DFT results

| Formula | Case | Method | ²⁷Al quadrupolar coupling constant [MHz] | Atomic spin population (Voronoi partitioning) [electrons] |
|---|---|---|---|---|
| aluminum nitride (AlN) | defect pair of a Mg atom occupying an Al lattice site and a Mg atom occupying an Al lattice site, charge 0, spin 1, about Cs symmetry, nucleus: Al with 4 N at 1.87 to 1.91 Å, 4.43 Å from the atom with the most spin, mean of 2 alike | PBEsol on HSE06 geometries | 4.32 | 0.000 |